First-principles data

| Crystal | Symmetry | System | Method | Remark | Quadrupole coupling eQVzz/h of ⁶⁷Zn [MHz] | Net spin on the atom (in its Voronoi cell) [electrons] |
|---|---|---|---|---|---|---|
| wurtzite ZnO | P63mc | Tc on Zn's site, charge +2, spin 1/2, about Cs symmetry, nucleus: Zn with 4 O at 1.91 to 2.19 Å, 3.02 Å from the atom with the most spin | DD-PBE0 on HSE06 geometries | the ground state is unsure | 40.4 | 0.008 |